{"formula": "3C-carborundum", "sg": "F-43m", "case": "(110) facet, H-capped slab of thickness 6.2 Å", "xc": "DFT-PBE", "E_surf with the bulk solid and H2 molecules as reference states [J/m^2]": -0.092}
{"formula": "cubic BaTiO3", "sg": "Pm-3m", "xc": "DFT-PBE", "ω_max(Γ) of the simulation cell [1/cm]": 717.3}
{"formula": "CoPdGeSi", "sg": "P4mm", "xc": "MACE-MPA-0 (machine-learned potential)", "elastic tensor component C44 [GPa]": 69.60, "Voigt-Reuss-Hill Poisson ratio ν_VRH": 0.363}
{"formula": "B20 MnSi", "sg": "P213", "case": "(001) surface, 9.0 Å film", "xc": "DFT-PBE", "specific surface energy [J/m^2]": 2.04}